* 4H-silicon carbide (P6_3mc, no. 186), As replacing Si adjacent to N replacing C, 4H polytype, charge +1, spin 1/2, on the hexagonal site of C and the quasi-cubic site of Si, about Cs symmetry, nucleus: C with 4 Si at 1.88 to 1.89 Å, 4.69 Å from the atom with the most spin: HSE06 smallest-magnitude principal value of the ¹³C hyperfine tensor 12.4 MHz, intermediate-magnitude principal value of the ¹³C hyperfine tensor 12.5 MHz, largest-magnitude principal component of the carbon-13 HFC tensor 17.4 MHz, core polarisation term of the ¹³C isotropic HFCC -1.46 MHz
* cubic diamond (carbon), O on a lattice site adjacent to a vacancy, charge -1, spin 3/2, about Cs symmetry, nucleus: C with 3 C at 1.48 Å, with the most spin: HSE06 (remark: the ground state is unsure) smallest-magnitude principal value of the ¹³C hyperfine tensor 35.5 MHz, intermediate-magnitude principal value of the ¹³C hyperfine tensor 35.8 MHz, largest-magnitude principal component of the carbon-13 HFC tensor 113 MHz, core polarisation term of the ¹³C isotropic HFCC -30.6 MHz
* β-silicon nitride (P6_3/m, no. 176), C at an interstitial site, charge -1, spin 1/2, about Cs symmetry, nucleus: C with 1 N at 1.47 Å and 3 Si at 1.84 to 1.85 Å, part of the defect, 1.47 Å from the atom with the most spin: HSE06 smallest-magnitude principal value of the ¹³C hyperfine tensor -15.1 MHz, intermediate-magnitude principal value of the ¹³C hyperfine tensor -19.2 MHz, largest-magnitude principal component of the carbon-13 HFC tensor -25.0 MHz, core polarisation term of the ¹³C isotropic HFCC -0.34 MHz
* monoclinic ZrO2 (P21/c), C on O's site, charge -1, spin 1/2, on the O site with 4 Zr at a mean 2.21 Å, about C1 symmetry, nucleus: C with 4 Zr at 2.17 to 2.28 Å, part of the defect and with the most spin: HSE06 (remark: this charge is never the stable one) smallest-magnitude principal value of the ¹³C hyperfine tensor -35.1 MHz, intermediate-magnitude principal value of the ¹³C hyperfine tensor -36.6 MHz, largest-magnitude principal component of the carbon-13 HFC tensor 139 MHz, core polarisation term of the ¹³C isotropic HFCC -68.2 MHz
* wurtzite aluminum nitride, C replacing N adjacent to a missing N atom, charge -1, spin 1/2, about Cs symmetry, nucleus: C with 4 Al at 1.90 to 1.92 Å, part of the defect, 3.54 Å from the atom with the most spin: HSE06 smallest-magnitude principal value of the ¹³C hyperfine tensor -3.61 MHz, intermediate-magnitude principal value of the ¹³C hyperfine tensor -3.87 MHz, largest-magnitude principal component of the carbon-13 HFC tensor -3.92 MHz, core polarisation term of the ¹³C isotropic HFCC 0.36 MHz
* alpha-quartz silica (P3_221, no. 154), As replacing Si adjacent to C replacing Si, charge 0, spin 1/2, about C1 symmetry, nucleus: C with 4 O at 1.38 to 1.40 Å, part of the defect, 2.95 Å from the atom with the most spin: HSE06 (remark: this charge is never the stable one) smallest-magnitude principal value of the ¹³C hyperfine tensor -7.20 MHz, intermediate-magnitude principal value of the ¹³C hyperfine tensor -12.7 MHz, largest-magnitude principal component of the carbon-13 HFC tensor -13.3 MHz, core polarisation term of the ¹³C isotropic HFCC 0.45 MHz
* silicon-I, C on a lattice site adjacent to a vacancy, charge +1, spin 1/2, about C3v symmetry, nucleus: C with 3 Si at 1.91 Å, part of the defect and with the most spin: HSE06 (remark: sensitive to the k-mesh) smallest-magnitude principal value of the ¹³C hyperfine tensor 22.6 MHz, intermediate-magnitude principal value of the ¹³C hyperfine tensor 22.6 MHz, largest-magnitude principal component of the carbon-13 HFC tensor 170 MHz, core polarisation term of the ¹³C isotropic HFCC -59.0 MHz
* monoclinic gallium oxide, C replacing O adjacent to H at an interstitial site, charge 0, spin 1/2, on the O site with 3 Ga at a mean 1.91 Å, about Cs symmetry, nucleus: C with 1 H at 1.08 Å and 3 Ga at 1.91 to 2.09 Å, part of the defect and with the most spin: HSE06 (remark: this charge is never the stable one) smallest-magnitude principal value of the ¹³C hyperfine tensor -20.3 MHz, intermediate-magnitude principal value of the ¹³C hyperfine tensor -22.1 MHz, largest-magnitude principal component of the carbon-13 HFC tensor 161 MHz, core polarisation term of the ¹³C isotropic HFCC -68.9 MHz